Simulation summary

Co2FeNi6 in C2/m / r2SCAN+rVV10 / net moment: 1.21 μB/atom
AgC6F5 in Cmcm, #63 / rev-vdW-DF2 / energy of formation: -0.63 eV/atom
ScAu6Bi in P4/mmm, #123 / SevenNet-l3i5 (machine-learned potential) (remark: doubtful: it relaxed to a cell whose proportions differ from the given one's by over 8%) / energy of formation: -0.28 eV/atom
PbFe2F6 in P-31m, #162 / DFT-PBEsol / density of states within about 0.2 eV of the Fermi level: 0.826 states/eV per atom / spin polarisation near the Fermi level: -100 % / largest spin moment on one atom: 3.643 μB